DFT results

rev-vdW-DF2 gives a lone Ti adatom on free-standing Cairo-pentagonal monolayer PdSe2 (remark: an unsure charge correction; such values missed their lab check) a (-2/-1) defect level above the top of the valence band of 2.01 eV, a (-2/-1) defect level below the bottom of the conduction band of -0.62 eV and an ε(-1/-2) vs. vacuum of -3.59 eV.

DD-r2SCAN gives a chromium atom occupying a lanthanum lattice site (CrLa) in A-type lanthanum(III) oxide (minimum-energy configuration at every charge state) (remark: not checked against measurements) a (-1/0) defect level above the top of the valence band of 3.50 eV, a pressure coefficient of ε(0/-1) − EV of 6 meV/GPa and a pressure coefficient of the (0/-1) transition level relative to the conduction band, as depth below the CBM of -3 meV/GPa.

DD-PBE0 on r2SCAN geometries gives an extra Ba atom in hydrogenated amorphous silicon nitride (SiN:H) with 20% H (mean over cells' lowest sites) (remark: not checked against measurements; the glass is a bond-switching model; the guest binds to a flaw of the glass in some cells) a (0/+2) defect level above the top of the valence band of 2.99 eV.

HSE predicts that Nb_Mo–H_ad defect pair in a free-standing trigonal-prismatic (2H) MoS2 monolayer (remark: depends on the cell's size; the same atoms are lower as another defect; such values missed their lab check) has a (0/+1) defect level above the top of the valence band of -0.22 eV, a (0/+1) defect level below the bottom of the conduction band of 2.44 eV and an ε(+1/0) vs. vacuum of -6.59 eV.